LaYInGa (P4mm), (110) surface, 5.2 Å film by optPBE-vdW -> density of states within about 0.2 eV of the Fermi energy 0.985 states/eV per atom
Ca3AuIn3Ge2 (P-62m), (10-10) surface, 19.0 Å film by r2SCAN meta-GGA -> density of states within about 0.2 eV of the Fermi energy 0.281 states/eV per atom
Ag₃GaAl₂ (Pmmn), (010) surface, 8.7 Å thick film by HSE06 hybrid DFT -> density of states within about 0.2 eV of the Fermi energy 0.235 states/eV per atom
SrVCoP2 (I-4m2) by GGA-PBEsol -> density of states within about 0.2 eV of the Fermi energy 0.845 states/eV per atom, spin polarisation in the vicinity of the Fermi level 25.24 %, GH 33.84 GPa, modulus of elasticity (Hill average) 89.59 GPa, second-order elastic constant C11 126.0 GPa, second-order elastic constant C12 92.79 GPa